Within r2SCAN, HgIn2PbI2Cl2 in Cm is found to have a direction-averaged hole mass mh (harmonic mean) of 0.801 mₑ and an alloy formation enthalpy from the C2/m parent compounds HgIn2PbCl4 and HgIn2PbI4 of 9.614 meV/atom. a LaYZn2In2(11-20) slab in P-3m1 (9.3 Å slab) was studied in HSE06, where its work function Φ equals 3.63 eV. Within LDA, an Al2AsBi(110) slab in I-42d (6.4 Å slab) is found to have a surface energy γ of 0.75 J/m2. A (11-20) thin film of BaYZn2Ge2 (~8 Å thick, indexed on the ordered crystal's axes, outermost Zn replaced by Hg) was studied in r2SCAN, where its density of states within about 0.2 eV of the Fermi energy equals 0.604 states/eV per atom.